[DFT-LDA] SiSe2 in P21/c, Bi substituting for Se (site 2 of 4), 1 in 16: total magnetization of the cell = 0.999 μ_B, max. atomic spin moment m_s = 0.772 μ_B
[MGGAC] tetragonal Fe2YBSi in I4mm, #107: net magnetic moment μ = 0.84 μB per atom
[r2SCAN meta-GGA] orthorhombic In2RuMg in Cmcm, #63, Ag_Ru, 1 out of 6: DOS within ~0.4 eV of E_F = 0.436 states/eV per atom
[MACE-MPA-0 (machine-learned potential)] VPd11 in Cmmm, (010) surface, 17.4 Å film: specific surface energy = 1.51 J/m²
[HSE06 hybrid DFT] wolframite-type InVO4 in P2/c, (001) surface, 4.9 Å film: calculated electronic band gap = 4.34 eV
[DFT (PBEsol)] tetragonal AgCaAsO4 (100) surface in I-4, #82, 8.4 Å thick film: ionisation energy = 5.78 eV
[r²SCAN+D3(BJ)] rhombohedral Te4O9 in #148, Au-for-Te substitution (6-fold site), 1 in 8: total magnetization of the cell = 0.999 μ_B, max. atomic spin moment m_s = 0.085 μ_B
[HSE06 hybrid DFT] AlZnZr2, slab cut parallel to the (100) plane, ~11 Å thick ({110} of the parent tetragonal lattice), outermost Al replaced by In: calculated electronic band gap = 0.00 eV